With PBEsol, we obtain for Al4HfZrC5 (R3m) an electronic DOS in a window of about ±0.4 eV centered on the Fermi energy of 0.168 states/eV per atom.

With PW91, we obtain for AuCu2Bi3 (P-3m1) an electronic DOS in a window of about ±0.4 eV centered on the Fermi energy of 0.459 states/eV per atom.